rhombohedral AsO3Sc (R3m) | SevenNet-0 (machine-learned potential) | elastic constant C44 19.08 GPa | Poisson's ratio (Hill average) 0.346 | longitudinal speed of sound in a polycrystal 5.519 km/s | transverse speed of sound in a polycrystal 2.680 km/s | elastic Debye temperature 364.0 K
cubic In2Rh (Fm-3m), (111)-oriented surface, 7.2 Å thick film | PET-OMAD-S (machine-learned potential) | surface energy 0.87 J/m²
tetragonal Hf2O6Ti (P4_2/mnm), (001)-oriented surface, 14.0 Å thick film | HSE06 | calculated band gap 4.01 eV
monoclinic AgAlCu (P2_1/m), (010)-oriented surface, 4.4 Å thick film | r2SCAN | surface energy 1.07 J/m²
monoclinic NbO4V (C2/c) | r²SCAN+D3(BJ)-ATM | largest spin moment on one atom 1.524 μB
F8MgSb2, V_Sb⁰ defect in a sheet, 33-atom cell, chemical potentials of the pure elements | HSE06 (remark: doubtful: it includes the strain energy of another functional's geometry) | formation energy 6.39 eV
tetragonal AgFeSc2 (P4/mmm) | HISS+SOC | density of states within about 0.2 eV of the Fermi level 0.368 states/eV per atom | mean Fermi velocity 6.089 10⁵ m/s
monoclinic As3Mo4P (Pm), Ni_As defect (site 1 of 3), substituted fraction x = 1/12 | BEEF-vdW (remark: doubtful: it includes the strain energy of another functional's geometry) | substitution energy 1.26 eV
In3PSb2 (P-3m1) | r2SCAN | lattice constant a 4.070 Å | lattice constant c 10.73 Å
tetragonal AsMnPd5 (P4/mmm), Mn_i⁰ defect, periodic cell with 28 atoms | LDA (VWN) | density of states within about 0.4 eV of the Fermi level 0.336 states/eV per atom | spin polarisation near the Fermi level 25.89 % | net spin moment of the cell 23.17 μB | largest spin moment on one atom 3.980 μB
Co23B6 (Fm-3m), Ge substituting for Co (next to 3 B), 1 in 23 | PET-OMat-S (machine-learned potential) | substitution energy 1.00 eV
tetragonal Al2InTi3 (P4/mmm), (110)-oriented surface, 8.1 Å thick film | PET-MAD-S 1.6 (machine-learned potential) | surface energy 1.68 J/m²
monoclinic Al3InSc2Te8 (C2/m) | BEEF-vdW (remark: doubtful: it includes the strain energy of another functional's geometry) | formation energy -0.57 eV per atom
FeIr4 (C2/m), Zn substituting for Fe, 1 in 6 | r2SCAN | lattice constant a 8.504 Å | lattice constant b 3.836 Å | lattice constant c 6.017 Å | mean distance from the doped site to its 12 nearest neighbours 2.716 Å | change in volume per atom 0.246 %
hexagonal Ni2PTe2 (P6_3/mmc), Al_Ni defect, substituted fraction x = 1/12 | vdW-DF2 (remark: doubtful: it includes the strain energy of another functional's geometry) | substitution energy -0.79 eV
monoclinic Cd5MgS4Te2 (Cm) | r2SCAN | lattice constant a 15.88 Å | lattice constant b 4.307 Å | lattice constant c 10.19 Å
orthorhombic CuScSeSrTe2 (Cmcm) | PBEsol | elastic Debye temperature 260.8 K
Mo2Se3Te, Se_Te⁰ defect in a sheet, 36-atom cell, chemical potentials of the pure elements | PET-OMAD-S+D3(BJ) (machine-learned potential) | formation energy -0.81 eV
YCo3NiSn6 (Cm) | MACE-MPA-0 (machine-learned potential) | shear modulus (Hill average) 43.71 GPa | Young's modulus (Hill average) 113.8 GPa | highest zone-centre vibration of the computed cell 234.2 cm⁻¹ | energy of mixing from YCo4Sn6 and YNi4Sn6 in the I-42m structure -4.153 meV/atom | Poisson's ratio (Hill average) 0.302 | longitudinal speed of sound in a polycrystal 4.347 km/s
rhombohedral C3PZr4 (R-3m), N_i⁰ defect, periodic cell with 32 atoms | HSE06 | density of states within about 0.4 eV of the Fermi level 0.143 states/eV per atom
tetragonal Cu3O6Sr2Y (P4/mmm) | PBEsol+DMFT | largest lasting moment of a d shell in the paramagnet 0.750 μB | largest instantaneous moment of a d shell 0.909 μB
Ag2BiSbSe4 (Imma), (110) surface, 5.7 Å film | PBEsol | electron affinity 3.67 eV
AlInV2O8 (C2/m) | PBEsol | shear modulus (Hill average) 54.59 GPa | Young's modulus (Hill average) 137.8 GPa | highest zone-centre vibration of the computed cell 965.5 cm⁻¹ | energy of mixing from InVO4 and AlVO4 in the Cmcm structure -4.376 meV/atom | Poisson's ratio (Hill average) 0.263 | longitudinal speed of sound in a polycrystal 6.326 km/s
SrMgPdAg (R3m), (11-20) surface, 9.2 Å film | r2SCAN | mean distance to the nearest neighbour 2.784 Å | distance between the film's outermost nuclei 6.925 Å | shortest distance between two atoms 2.584 Å